Computed values

RPBE predicts that a threefold-coordinated Ga atom with one dangling bond and three N neighbours, near the interface between SiO2 and the polar faces of Al0.25Ga0.75N (0.6 Å into the Al0.25Ga0.75N from interface 1, the metal face, (0001), of Al0.25Ga0.75N against SiO2, total charge 0, reaction: among the atoms of Ga• + H2S, a step that breaks Ga-O and S-H and forms Al-S, Ga-O and O-H) (remark: one path at one site in one model; not checked against measurements) has an IS energy referenced to the separated reactants, neutral dangling bond and gas-phase H2S of 1.03 eV and a final-state energy on the reaction path, measured from the unreacted neutral dangling bond and isolated H2S of 0.70 eV.